Formula; Symmetry; Theory; G-modulus [GPa]; Elastic modulus [GPa]; measured
Co2Am; I4_1/amd, #141; r²SCAN; 28; 77; -
Sr2Al2HfO7; P-421m; r²SCAN; 33; 89; -
PtK2As2; Cmcm, #63; r²SCAN; 12; 31; -
Cr2NiS4; C2/m, #12; r²SCAN; 55; 134; -
CuPa2C2; I4/mmm, #139; r²SCAN; 77; 199; -
Zn2Co3O8; P63mc; r2SCAN+U; 69; 184; -
calcium metaplumbate (CaPbO3); R3c, #161; r²SCAN; 51; 135; -
rutile magnesium difluoride; -; r2SCAN+rVV10; 55; 142; shear modulus 53.9 GPa, Young's modulus 138 GPa (298 K)
Ga6RuMn; Cmmm, #65; r²SCAN; 67; 166; -
LiSiBO4; Pc, #7; r²SCAN; 79; 187; -
FeO3; Pm-3m, #221; r²SCAN; 54; 144; -
Al4CoY; Cmcm, #63; r²SCAN; 67; 164; -